| formula | system | method | remark | result |
|---|---|---|---|---|
| β-Si3N4(0001) with 6.0 NH2 and 6.0 NH per nm² | surface N atom (bonded to 2 H and Si, and to In of the adsorbate; donating an H bond to N; level with the adsorbate-free surface's top heavy atom) beside the adsorbed product of the step N-H* + InMe3 → N-InMe2* + CH4, coverage 0.67 per nm² | r2SCAN+rVV10 | the product may have lower forms | d_N-H 1.02 Å; d_N-Si 1.77 Å; N–In bond length to the adsorbate 2.41 Å; H···N distance of the donated hydrogen bond 2.08 Å |
| dried amorphous SiO2, with strained, exposed Si and 1.4 free OH per nm² | N atom (bonded to H, C and N) of intact adsorbed 1,2,4-triazole, coverage 0.69 per nm² | r2SCAN+rVV10 | one small patch, and a learned potential made the glass; the surface is metastable, as it has a lower form | d_N-H 1.01 Å; d_N-C 1.33 Å; N–N bond length 1.36 Å; vertical offset Δz from the highest non-H atom of the pre-adsorption surface 1.9 Å |
| bare m-HfO2(001) surface | N atom (bonded to 2 H and C, and to Hf of the surface; donating an H bond to O) of intact adsorbed aniline, adsorption density 0.95 nm⁻² | r2SCAN+rVV10 | the surface is metastable, as it has a lower form | d_N-H 1.02 Å; d_N-C 1.44 Å; N–Hf bond length to the surface 2.37 Å; H···O distance of the donated hydrogen bond 2.15 Å; vertical offset Δz from the highest non-H atom of the pre-adsorption surface 1.2 Å |
| AlN(0001) surface with 3/4 of the topmost Al atoms terminated by NH2 and the remaining 1/4 by NH3 | surface N atom (bonded to 2 H and Al; accepting 3 H bonds from N, donating 2 H bonds to N; level with the surface's top heavy atom; one of 9 alike) | r2SCAN+rVV10 | the slab has an unscreened polarization field | d_N-H 1.01 Å; d_N-Al 1.85 Å; min. accepted H-bond length (H···A, donor N) 1.99 Å; min. donated HB length (H···N) 2.28 Å |
| amorphous Al2O3 bearing 7.2 OH groups per square nanometer | N atom (in C10H31N5Ta; bonded to H, 2 C and Ta; donating an H bond to O) of reacted Ta(NMe2)5 (turned into C10H31N5Ta (with H from the slab, on O)), adsorption density 0.45 nm⁻² | r2SCAN+rVV10 | one small patch, and a learned potential made the glass; the surface is metastable, as it has a lower form; other products may be lower | d_N-H 1.03 Å; d_N-C 1.48 Å; d_N-Ta 2.32 Å; H···O distance of the donated hydrogen bond 1.89 Å; vertical offset Δz from the highest non-H atom of the pre-adsorption surface 0.8 Å |
| bare Si(100) p(2×2) surface with tilted dimers | N atom (bonded to 2 H and N) of intact adsorbed N2H4, adsorption density 0.85 nm⁻² | r2SCAN+rVV10 | at best metastable, as a reacted form is lower | d_N-H 1.02 Å; N–N bond length 1.46 Å; vertical offset Δz from the highest non-H atom of the pre-adsorption surface 2.3 Å |
| adsorbate-free Ru (0001) facet | N atom (in H3N2; bonded to 2 H and N, and to Ru of the surface) of the adsorbed product of the step N2H4 → NHNH2* + H* (N2H4 dissociates at a bond to H), adsorption density 0.99 nm⁻² | r2SCAN+rVV10 | the product may have lower forms | d_N-H 1.02 Å; N–N bond length 1.45 Å; N–Ru bond length to the surface 2.17 Å; vertical offset Δz from the highest non-H atom of the pre-adsorption surface 2.1 Å |